Calculations on a Ge atom (bonded to 1 Si at 2.40 Å and 2 Ge at 2.44 to 2.58 Å; 2.1 Å from the defect's centre; 6.4 Å into the Si0.5Ge0.5 from the interface) at a Si vacancy (charge 0; 4.9 Å into the Si0.5Ge0.5 from the interface) in a stack of heteroepitaxial Si0.5Ge0.5 on Si(001) constrained to the substrate's in-plane lattice constant with PBEsol ΔSCF on HSE06 geometries (remark: atoms' shifts narrowly missed their lab check; one small model of the interface) yield a core-level Ge 2p binding-energy shift (relative to the same atom without the defect) of -0.20 eV, an initial-state part of the Ge 2p shift (relative to the same atom without the defect) of 0.04 eV and a final-state (screening) part of the Ge 2p shift (relative to the same atom without the defect) of -0.24 eV.

Calculations on Rh_Ge in rutile germanium dioxide (charge -1, atom: Ge with 6 O at 1.84 to 1.92 Å, 2.9 Å from the defect) with HSE06 ΔSCF on r2SCAN geometries (remark: such values missed their lab check) yield a core-level Ge 2p binding-energy shift (relative to the perfect crystal) of -0.59 eV.

With PBEsol ΔSCF on HSE06 geometries, we obtain for a Ge atom (bonded to 3 O at 1.86 to 1.92 Å; 0.0 Å from the defect's centre; 3.4 Å into the amorphous GeO2 from the interface) at a Ge dangling bond (backed by three O) (charge -1; 3.4 Å into the amorphous GeO2 from the interface) in a stack of Ge(001) with an overlayer of GeO2 (remark: atoms' shifts narrowly missed their lab check; one small model of the interface; includes this model's interface dipole) a core-level Ge 2p binding-energy shift (relative to the mean line inside the Ge without the defect) of -0.44 eV, an initial-state part of the Ge 2p shift (relative to the mean line inside the Ge without the defect) of -2.11 eV and a final-state (screening) part of the Ge 2p shift (relative to the mean line inside the Ge without the defect) of 1.67 eV.

Calculations on the P_Ge–Ga_Ge center in diamond-cubic germanium (space group Fd-3m) (at the measured lattice, charge 0, atom: Ge with 1 P at 2.40 Å and 3 Ge at 2.46 to 2.47 Å, 2.4 Å from the defect) with PBEsol ΔSCF on r2SCAN geometries (remark: such values missed their lab check; one k-point can split like atoms by about 0.3 eV) yield a core-level Ge 2p binding-energy shift (relative to the perfect crystal) of 0.33 eV.

Calculations on the N_C–Ge_Si center in 4H-silicon carbide (4H polytype, charge +1, on the Si site with 4 C at 1.89 to 1.90 Å and the C site with 4 Si at 1.88 to 1.90 Å, atom: Ge with 3 C at 1.93 Å and 1 N at 2.03 Å, part of the defect) with HSE06 ΔSCF on r2SCAN geometries (remark: such values missed their lab check) yield a core-level Ge 2p binding-energy shift (relative to Ge on Si's site at charge 0) of 1.04 eV.

With HSE06 ΔSCF on r2SCAN geometries, we obtain for Be on Al's site next to Ge on Al's site in wurtzite AlN (space group P63mc) (charge 0, atom: Ge with 4 N at 1.86 to 1.89 Å, part of the defect) (remark: such values missed their lab check) a core-level Ge 2p binding-energy shift (relative to Ge on Al's site at charge +1) of -0.63 eV.

Calculations on the Zr_Al–Ge_Al center in α-alumina (space group R-3c) (charge 0, atom: Ge with 3 O at 1.87 Å, part of the defect) with r2SCAN ΔSCF (remark: such values missed their lab check) yield a core-level Ge 2p binding-energy shift (relative to Ge on Al's site at charge +1) of -2.24 eV, an initial-state part of the Ge 2p shift (relative to Ge on Al's site at charge +1) of -1.87 eV and a final-state (screening) part of the Ge 2p shift (relative to Ge on Al's site at charge +1) of -0.37 eV.

With PBEsol ΔSCF on r2SCAN geometries, we obtain for the Cu_i–Ge_Si center in α-quartz silica (space group P3_221) (charge +1, atom: Ge with 4 O at 1.71 to 1.79 Å, part of the defect) (remark: such values missed their lab check) a core-level Ge 2p binding-energy shift (relative to Ge on Si's site at charge 0) of 1.15 eV.

Calculations on a Ge atom (bonded to 3 Si at 2.39 to 2.47 Å; 2.1 Å from the defect's centre; 7.4 Å into the Si0.75Ge0.25 from the interface) at a Ge vacancy (charge -1; spin moment 1 μB; 6.3 Å into the Si0.75Ge0.25 from the interface) in a stack of SiO2 on Si0.75Ge0.25(001) strained to Si with r2SCAN ΔSCF on HSE06 geometries (remark: atoms' shifts narrowly missed their lab check; one small model of the interface; the alloy is an ordered stand-in; the mean of any spin-split line) yield a core-level Ge 2p binding-energy shift (relative to the same atom without the defect) of -0.85 eV.